DFT results

MgGa2Te4 in R-3m, neutral Mg-on-Te antisite (4-fold site), 28-atom cell / HSE06+D3(BJ) / calculated widest DOS gap near the Fermi level EF 0.461 eV / calculated energy separation between the highest filled and lowest empty states 0.000 eV
V2MoSi in P42/mmc, neutral Si-on-V antisite, 32-atom cell, from the pure elements / DFT (PBEsol) / formation enthalpy 0.87 eV
TiNb2N3 in P-6m2, (11-20) surface, 8.7 Å film / DFT (PBEsol) / average DOS within approximately ±0.2 eV of the Fermi level 0.611 states/eV per atom
Zr3Ir2RhAl3 in P31m, neutral Ir vacancy, 27-atom cell, from the pure elements / HSE06 hybrid DFT (remark: doubtful: it includes the strain energy of another functional's geometry) / formation enthalpy 2.93 eV
tetragonal Al6N8SnZn in P-42m / r2SCAN meta-GGA / calculated widest DOS gap near the Fermi level EF 2.387 eV / calculated energy separation between the highest filled and lowest empty states 2.387 eV
tetragonal Au2Pd9Pt in P4/mmm, Cu_{Pd} center (site 2 of 4), 1 in 18 / PET-OMAD-S (machine-learned potential) / substitutional energy -0.16 eV
SrPo in Fm-3m, (110) surface, 11.9 Å film / mTASK / EA 0.89 eV
Ag2CdGeTe4 in I-4 / PET-OMat-S (machine-learned potential) / G_VRH 13.28 GPa / VRH Young's modulus 35.64 GPa / C11 49.04 GPa / C12 32.76 GPa / C13 32.18 GPa / C33 46.65 GPa
tetragonal GaI5Rb4 in I4 / HSE06 hybrid DFT / ΔEf -1.44 eV per atom
monoclinic Al4GaN5 in Cm, V_{Ga}⁰ center, 50-atom cell / DFT (PBEsol) / cell spin magnetic moment 3 μ_B / maximum local spin moment 0.490 μ_B
hexagonal NaPRb2 in P63/mmc, (10-10) face, 4.6 Å film / DFT (PBEsol) / EA 1.78 eV
orthorhombic I5KRb4 in Immm, H_{i}⁰ center, 30-atom cell / DFT (PBEsol) / cell spin magnetic moment 1 μ_B
chalcopyrite ZnSiP2 in I-42d, W substituting for Si, 1 in 8 / PBE0 (remark: doubtful: the moment doesn't fit the electron count, so bands are partly filled on this k-mesh) / calculated energy separation between the highest filled and lowest empty states 0.000 eV / cell spin magnetic moment 1.5 μ_B / maximum local spin moment 1.040 μ_B
tetragonal Hf2Si2Ta in P4/mbm, (100) face, 16.9 Å film / DFT (PBEsol) / calculated bandgap energy 0.00 eV
tetragonal Rh5SrY4 in P4/mmm / r2SCAN meta-GGA / lattice parameter along the a axis 3.446 Å / lattice constant c 17.32 Å / theoretical density 7.729 g/cm³ / average nearest-neighbor distance ⟨dNN⟩ 2.937 Å / minimum interatomic distance 2.860 Å
VWIrRh5 in Amm2 / HSE06 hybrid DFT / average DOS within approximately ±0.4 eV of the Fermi level 0.471 states/eV per atom / G_VRH 166.1 GPa / VRH Young's modulus 425.9 GPa / max. Γ phonon freq. (computed cell) 259.3 cm-1 / alloy formation enthalpy from the Amm2 parent compounds W2IrRh5 and V2IrRh5 -5.310 meV atom⁻¹ / VRH Poisson's ratio 0.282
Zr2Ga in P63/mmc, (10-10) surface, 4.2 Å film / HSE06 hybrid DFT / calculated bandgap energy 0.00 eV; vs observed: bulk Zr2Ga (C16, I4/mcm): band gap 0 eV (a metal, no gap)
monoclinic IPoSb in C2/m / r2SCAN+D3(BJ) / lattice parameter along the a axis 13.97 Å / cell length b 4.330 Å / lattice constant c 9.337 Å
YSi3 in I4/mmm, Ru substituting for Y (17-fold site), 1 in 8 / OFR2 (remark: doubtful: it includes the strain energy of another functional's geometry) / substitutional energy 2.47 eV
orthorhombic MgS4SeZn4 in Imm2, Ga_{Mg} center, 1 in 5 / HSE06 hybrid DFT (remark: doubtful: the cell isn't fully relaxed) / calculated widest DOS gap near the Fermi level EF 2.241 eV / calculated energy separation between the highest filled and lowest empty states 0.371 eV / cell spin magnetic moment 1 μ_B / maximum local spin moment 0.273 μ_B
CrFe2Pd8 in C2/m, (001) surface, 11.6 Å film / HSE06 hybrid DFT (remark: not the ground state) / work function 4.48 eV
HfTi4C5 in C2/m, neutral Ti vacancy (site 2 of 2), 30-atom cell, from the pure elements / HSE06 hybrid DFT (remark: doubtful: it includes the strain energy of another functional's geometry) / formation enthalpy 10.30 eV
hexagonal AgAl3Ta2 in P63/mmc, Al_{Ag}⁰ center, 36-atom cell, from the pure elements / HSE06 hybrid DFT (remark: doubtful: it includes the strain energy of another functional's geometry) / formation enthalpy -0.15 eV
cubic Pd7Sn in Fm-3m, Al_{Sn} center, 1 in 4 / OFR2 / substitutional energy -0.48 eV
rhombohedral Al2CoNi2 in R-3m, (0001) face, 9.7 Å film / r2SCAN+rVV10 / work function 4.80 eV
rhombohedral O2SrTl2 in R-3m / MACE-MPA-0+D3(BJ) (machine-learned potential) (remark: without LO-TO splitting) / highest-frequency Γ mode without LO–TO splitting 397 cm-1
trigonal CrI6LiRb2 in P-3m1, (10-10) face, 13.6 Å film / r2SCAN+rVV10 / calculated bandgap energy 1.45 eV
hexagonal HgMnSe2 in P63/mmc, V_{Mn}⁰ center, 32-atom cell, from the pure elements / r2SCAN meta-GGA / formation enthalpy 4.09 eV
rhombohedral NbS2 in R-3m / SCAN+rVV10 / average DOS within approximately ±0.4 eV of the Fermi level 0.506 states/eV per atom
Al2SSe2 in I41md, As substituting for S, 1 in 6 / HSE06 hybrid DFT / calculated widest DOS gap near the Fermi level EF 1.726 eV / calculated energy separation between the highest filled and lowest empty states 1.726 eV / cell spin magnetic moment 1 μ_B / maximum local spin moment 0.431 μ_B
tetragonal BaP2RhRu in I-4m2 / DFT (PBEsol) / ΔEf -1.04 eV per atom
hexagonal FeSn2Zr6 in P-62m / DFT (PBEsol) / average volume per atom 20.6 Å³/atom